formula; symmetry; case; functional; result
Ca4PCl5; No. 12; +1% strain applied along the [100] axis; PBEsol; "energy difference ΔE with respect to the unstrained lattice 0.523 meV per atom; applied uniaxial stress (σ > 0 for tension) 0.618 GPa"
RhRuMnGe; No. 216; -; WC; net magnetic moment μ 1.01 μB per atom
Sn2ScLiO6; No. 146; -2.4% strain applied along the [0001] axis; HSE06; calculated Eg 4.55 eV
CsScGeBr6; P312; at 1 GPa; AM05; calculated lowest direct bandgap 2.671 eV